| Compound | Space group | Method | Result |
|---|---|---|---|
| IrY2O6 | P2_1/c | r²SCAN | C11 148 GPa; C12 86.4 GPa; C13 22.4 GPa; C22 203 GPa; C23 81.2 GPa; C33 74.5 GPa |
| C6H18FeHgN4S5Sb2 | P-1 | r²SCAN+rVV10 | C45 -0.2 GPa; C46 0.3 GPa; C56 0.8 GPa |
| Y7Te | Cmcm | r²SCAN | C44 28.5 GPa; C55 38.2 GPa; C66 31.1 GPa |
| Mn(N2H4)(SO4) | Pccn | r²SCAN | C11 50.2 GPa; C12 20.2 GPa; C13 29.5 GPa; C22 69.9 GPa; C23 24.4 GPa; C33 82.2 GPa |
| Ga5Ni2Ti4 | P2/m | r²SCAN | C11 237 GPa; C12 76.1 GPa; C13 90.2 GPa; C22 177 GPa; C23 104 GPa; C33 225 GPa |
| RhAgF4 | P2_1/c | r²SCAN | C44 51.8 GPa; C55 16.7 GPa; C66 32.6 GPa; C15 15.9 GPa; C25 9.9 GPa; C35 19.3 GPa |
| GaSc2Ge2 | Immm | r²SCAN | C11 164 GPa; C12 64.1 GPa; C13 53.1 GPa; C22 139 GPa; C23 47.5 GPa; C33 191 GPa |
| Au3Pd4V2 | C2/m | r²SCAN | C11 278 GPa; C12 107 GPa; C13 128 GPa; C22 234 GPa; C23 131 GPa; C33 230 GPa |
| Sr2Cu2Si | C2/c | r²SCAN | C46 7.0 GPa |
| Pd9Zr2La | P4/mmm | r²SCAN | C11 241 GPa; C12 116 GPa; C13 116 GPa; C33 235 GPa; C44 76.4 GPa; C66 84.4 GPa |
| Sn3PdCa3 | C2/m | r²SCAN | C44 31.8 GPa; C55 33.4 GPa; C66 22.7 GPa; C15 1.4 GPa; C25 4.9 GPa; C35 0.3 GPa |
| Cu3Ge | P6_3/mmc | r²SCAN | C11 209 GPa; C12 111 GPa; C13 111 GPa; C33 219 GPa; C44 47.8 GPa |
| Mn3Si | I4/mmm | r²SCAN | C11 248 GPa; C12 118 GPa; C13 100 GPa; C33 224 GPa; C44 120 GPa; C66 163 GPa |
| ZrSc4Sb5 | Immm | r²SCAN+rVV10 | C11 134 GPa; C12 25.2 GPa; C13 73.7 GPa; C22 187 GPa; C23 25.1 GPa; C33 134 GPa |
| Ag3CuTi8 | P4/mmm | r²SCAN | C11 212 GPa; C12 48.2 GPa; C13 110 GPa; C33 155 GPa; C44 82.9 GPa; C66 33.5 GPa |
| ZnZr2ScO | P4/mmm | r²SCAN | C11 185 GPa; C12 127 GPa; C13 84.8 GPa; C33 213 GPa; C44 65.5 GPa; C66 7.8 GPa |